First-principles data

According to r²SCAN+rVV10, Pt4 adsorbed on clean wurtzite ZnO(10$\bar{1}$0) (lowest-energy isomer identified, without surface reaction) (remark: this method missed its lab check; the intact adatom is only metastable; rests on an intact structure that is metastable against reacting with the surface) has a binding energy per atom relative to isolated adatoms (positive = bound) of 1.24 eV and an adatom detachment energy (one atom, final state an isolated adatom) of 1.73 eV.

According to rev-vdW-DF2, a 6-atom Zn cluster on Si(111), with one CH3 on each top Si atom (lowest form found, unreacted with the surface) (remark: the same calculation in r2SCAN+rVV10 missed its lab check; may include a change of the surface itself; a larger cell may hold a lower, longer shape) has a binding energy per atom relative to isolated adatoms (positive = bound) of 0.16 eV, an adatom detachment energy (one atom, final state an isolated adatom) of 0.22 eV, a formation energy per atom with respect to bulk metal of 0.85 eV, an E$_{bind}$ per atom, free-atom reference (positive = stable) of 0.25 eV, an energy to split into supported clusters of 4 and 2 atoms of 0.32 eV and an energy to split into supported clusters of 3 and 3 atoms of 0.54 eV.

At the RPBE level, Ta4 cluster on Pt(111) (lowest-energy isomer identified, without surface reaction) (remark: the same calculation in r2SCAN+rVV10 missed its lab check; rests on an intact structure that is metastable against reacting with the surface) shows a binding energy per atom relative to isolated adatoms (positive = bound) of -0.51 eV, an adatom detachment energy (one atom, final state an isolated adatom) of -0.36 eV, a formation energy per atom with respect to bulk metal of 0.53 eV, an E$_{bind}$ per atom, free-atom reference (positive = stable) of 6.94 eV and an energy to split into supported clusters of 2 and 2 atoms of -0.17 eV.

At the r²SCAN+rVV10 level, a 5-atom Re cluster on bare CoSi2(111), ending in a Si-Co-Si trilayer (lowest form found, unreacted with the surface) (remark: this method missed its lab check; rests on an intact structure that is metastable against reacting with the surface; the flat form isn't level) shows a binding energy per atom relative to isolated adatoms (positive = bound) of -0.86 eV, a formation energy per atom with respect to bulk metal of 1.34 eV, an E$_{bind}$ per atom, free-atom reference (positive = stable) of 6.62 eV and an energy to split into supported clusters of 3 and 2 atoms of 2.84 eV.